Calculated properties

crystal, system, functional, remark, result
amorphous InGaZnO4 with 6.9 OH per nm², "surface O atom (bonded to Ga and In, and to Zn of the adsorbate; 0.4 Å below the adsorbate-free surface's top heavy atom) beside the adsorbed product of the step O-H* + ZnEt2 → O-ZnEt* + C2H6, coverage 0.86 per nm²", HSE06 ΔSCF on r2SCAN+rVV10 geometries, "its lab check passed, but had no case like this; one small patch, and a learned potential made the glass; the surface is metastable, as it has a lower form; the product may have lower forms", "O 1s binding energy (referenced to the vacuum level of the adsorbate-free surface, calibrated to one measured line) 535.15 eV; O 1s BE shift from the substrate signal 0.61 eV"
the gas-phase dissociative electron attachment e⁻ + GaH2(OSiMe3) → GaH2⁻ + OSiMe3, -, ωB97M-V//ωB97X-D3(BJ), not checked against measurements, minimum energy thermochemically required for the reaction at 0 K 3.54 eV